Simulation summary

formula; space group; method; remark; heat of formation [eV atom⁻¹]
Ca2Ir3Si; No. 166; GGA-PBEsol; -; -0.62
Mg2SeI2; No. 164; r2SCAN+D4; -; -1.45
CaWS4; I41/a; GGA-PBEsol; -; -0.90
BAl4Sb5; No. 82; r²SCAN; -; -0.09
BaCaCdAg; Amm2; vdW-DF2; doubtful: it includes the strain energy of another functional's geometry; -0.38
Zr3Pd4As4; No. 121; GGA-PBEsol; -; -0.74
Ti2Pt; No. 139; MS2; doubtful: it includes the strain energy of another functional's geometry; -0.71
CaZrP2; No. 166; GGA-PBEsol; -; -1.31